We ran rMS-RPBEl on a neutral Si interstitial in Co3Al3Si [R-3m] (28-atom cell, from the pure elements) (remark: doubtful: it includes the strain energy of another functional's geometry) and found that its formation enthalpy is -0.35 eV.
We ran N12 on a neutral vacant La site (VLa) in LaAlGeO5 [C2/c] (32-atom cell, chemical potentials of the pure elements) and found that its formation enthalpy is 12.35 eV.
We ran SOGGA11 on a neutral Sc interstitial in Sc2NiIn [P4/mmm] (32-atom cell, from the pure elements) (remark: doubtful: it includes the strain energy of another functional's geometry) and found that its formation enthalpy is 4.85 eV.
When a neutral vacant Ge site (VGe) (site 1 of 3) in La2NiAu3Ge4 [P-4m2] (30-atom cell, chemical potentials of the pure elements) is calculated with PET-OMAD-S (machine-learned potential), the formation enthalpy is 0.38 eV.
We ran mBEEF on a neutral vacant Hg site (VHg) in CdHg2S3 [I-4m2] (30-atom cell, chemical potentials of the pure elements) (remark: doubtful: it includes the strain energy of another functional's geometry) and found that its formation enthalpy is 2.77 eV.
When a neutral O interstitial in Pd6Cu2Ge [P-62m] (27-atom cell, from the pure elements) is calculated with MACE-MPA-0 (machine-learned potential) (remark: doubtful), the formation enthalpy is 0.16 eV.
When a neutral vacant Zr site (VZr) (site 5 of 5) in ScZr12Al3 [P4/mmm] (32-atom cell, chemical potentials of the pure elements) is calculated with r2SCAN meta-GGA, the formation enthalpy is 2.37 eV.
We ran PET-OMat-S (machine-learned potential) on a neutral vacant S site (VS) (site 1 of 3) in Mg2Pb3S3Se2 [Cm] (30-atom cell, chemical potentials of the pure elements) and found that its formation enthalpy is 2.54 eV.